First-principles data

When triclinic C₁₈H₈CuF₄N₂O₄ (P-1) is calculated with r²SCAN+rVV10 shifted to the HSE06 gap, the refractive index at 589 nm in a direction 50° from the a axis is 1.59, the refractive index for 589 nm light polarised at an angle of 35° to the b-axis is 1.90 and the n(589 nm) nearly ⊥ ab is 1.93. When triclinic RbMg₂PuCl₈ (P-1) is calculated with r²SCAN+rVV10 shifted to the HSE06 gap, the refractive index at 589 nm in a direction 31° from the a axis is 1.63, the n (λ = 589 nm, E at 43° to c) is 1.64 and the refractive index for 589 nm light polarised at an angle of 4° to the b-axis is 1.65. We ran r²SCAN shifted to the HSE06 gap on monoclinic Na₃CeEr₂S₆ (C2/m) and found that its refractive index at 589 nm normal to the ab plane is 2.03, its refractive index at 589 nm in a direction 24° from the a axis is 2.14 and its refractive index for 589 nm light polarised at an angle of 24° to the b-axis is 2.15. We ran r²SCAN+rVV10 shifted to the HSE06 gap on orthorhombic KPb₂AcCl₈ (Pmmm) and found that its n_a(589 nm) is 1.95, its b-axis refractive index at 589 nm is 1.96 and its n (E ∥ c, λ = 589 nm) is 1.96.